We ran r2SCAN+U on Co3Mn5O9 (space group P21) (temperature: 300) and found that its four-phonon contribution to the total scattering rate of heat-carrying phonons at 300 K (BTE, r2SCAN+U) is 14.9 % and its MFP above which phonons contribute half of κ_L at 300 K from the Boltzmann transport equation with r²SCAN+U is 10.7 nm.
We ran r²SCAN on trigonal Cu1 Li1 Mn5 Te8 (space group P3m1, no. 156) and found that its bulk elastic modulus is 46 GPa.